Computed values

Within SCAN, CSi4Ta2Zr4 [C2/m] is found to have a D(E) averaged from about 0.4 eV below to about 0.4 eV above EF of 0.416 states/eV per atom. Ga4LaRhSi2 [P4/mmm] was studied in rev-vdW-DF2, where its D(E) averaged from about 0.4 eV below to about 0.4 eV above EF equals 0.347 states/eV per atom. Within HSEsol, a gallium-for-mercury substitution in GeHgTe [P3m1] (25% Ga substitution) is found to have a D(E) averaged from about 0.4 eV below to about 0.4 eV above EF of 0.288 states/eV per atom. A neutral titanium antisite on the tantalum site (site 2 of 2) in C6Nb2Ta3Ti [P-1] (24-atom simulation cell) was studied in r2SCAN+SOC, where its D(E) averaged from about 0.4 eV below to about 0.4 eV above EF equals 0.327 states/eV per atom. Within MS-PBEl, Co4Ni [I4/m] is found to have a D(E) averaged from about 0.4 eV below to about 0.4 eV above EF of 0.871 states/eV per atom, a near-EF spin polarization of -67.19 % and a largest single-site spin moment (m_max) of 1.840 μ_B. Neutral interstitial boron in Co2CuY5 [Fmmm] (32-atom simulation cell) was studied in HSE03, where its D(E) averaged from about 0.4 eV below to about 0.4 eV above EF equals 0.784 states/eV per atom. A neutral Sn vacancy (site 1 of 2) in La9Co2Sn3 [P-3m1] (28-atom cell) was studied in GGA-PBEsol, where its D(E) averaged from about 0.4 eV below to about 0.4 eV above EF equals 1.040 states/eV per atom. Within HSE06 hybrid DFT, C4Ga4Mn2MoTa5 [Cm] (long dopant–dopant distance) is found to have a D(E) averaged from about 0.4 eV below to about 0.4 eV above EF of 0.262 states/eV per atom, a near-EF spin polarization of -16.04 %, a cell spin magnetic moment of 10.79 μ_B and a largest single-site spin moment (m_max) of 3.101 μ_B. Within r2SCAN+SOC, Mo2N6V3Zr [P3m1] is found to have a D(E) averaged from about 0.4 eV below to about 0.4 eV above EF of 0.516 states/eV per atom. A tin-for-aluminum substitution in AlAu2Pd2 [I4/mmm] (1 of 5 replaced) was studied in HSE06 hybrid DFT, where its D(E) averaged from about 0.4 eV below to about 0.4 eV above EF equals 0.262 states/eV per atom. Cr2Ta [Fd-3m] was studied in GGA-PBEsol, where its D(E) averaged from about 0.4 eV below to about 0.4 eV above EF equals 1.056 states/eV per atom. PbSn3Ti12 [Imm2] was studied in SOGGA11, where its D(E) averaged from about 0.4 eV below to about 0.4 eV above EF equals 1.192 states/eV per atom. Within DFT-LDA, neutral interstitial carbon in Ni2Si2Ti [I4/mmm] (25-atom simulation cell) is found to have a D(E) averaged from about 0.4 eV below to about 0.4 eV above EF of 0.601 states/eV per atom. Within rev-vdW-DF2, BiInN2Ti4 [P-6m2] is found to have a D(E) averaged from about 0.4 eV below to about 0.4 eV above EF of 0.637 states/eV per atom. GeInPd5 [P4/mmm] was studied in optB88-vdW, where its D(E) averaged from about 0.4 eV below to about 0.4 eV above EF equals 0.389 states/eV per atom. W substituting for Sn in L12 Ni3Sn [Pm-3m] (1 in 8) was studied in BLYP, where its D(E) averaged from about 0.4 eV below to about 0.4 eV above EF equals 0.563 states/eV per atom.